unsupported 6-cation-layer HfO2 (111) slab cleaved from the monoclinic P21/c phase, no adsorbates, 1 Ti_Hf per 49 Å² supercell, dopants in the mid-film layers by r2SCAN+rVV10 (remark: not checked against measurements) → E_sol (from rutile TiO2, releasing m-HfO2) 0.289 eV per Ti, abs. change in face-to-face E_vac offset (doped vs. undoped) 0.20 eV
amorphous Ga2O3, Ga atom (bonded to 4 O; 3.58 Å from the defect) at an O vacancy holding one H (charge -1; as H on metal; the missing O was bonded to 3 Ga; nearest metals Ga at 1.7 Å, Ga at 1.7 Å, Ga at 2.0 Å, Ga at 3.3 Å and Ga at 3.3 Å) by DFT (r2SCAN) (remark: not checked against measurements; a learned potential made the glass; metals trap two of the electrons; without the cell's charged background, about 0.2 eV higher per unit of positive charge; with the core hole its sign may differ) → initial-state contribution to the Ga 1s binding energy shift from the average over Ga atoms in the defect-free film 0.01 eV, Ga 1s BE shift (initial state only, same atom, defective minus pristine) -0.15 eV